Calculated properties

With r²SCAN, we obtain for HfTa4Mo [Amm2] (on the lattice of Ta4NbMo) a N(E) within ~0.2 eV of E_F of 1.232 states/eV per atom.

Calculations on MgPt4PdSb [P4/mmm] with SCAN yield a N(E) within ~0.2 eV of E_F of 0.370 states/eV per atom.

Calculations on Ti2SiBiTe2 [P-4m2] with HSE06+D3(BJ) yield a N(E) within ~0.2 eV of E_F of 0.288 states/eV per atom, a polycrystalline shear modulus in the Voigt-Reuss-Hill approximation of 52.32 GPa, a polycrystalline Young's modulus (Hill) of 134.7 GPa, an elastic stiffness c11 of 149.5 GPa, an elastic stiffness c12 of 106.8 GPa and an elastic stiffness c13 of 52.98 GPa.

Calculations on CuIn2Bi [R3m] (at 1.5 GPa) with OFR2 yield a N(E) within ~0.2 eV of E_F of 0.438 states/eV per atom and a mean carrier speed at the Fermi energy of 8.973 10⁵ m/s.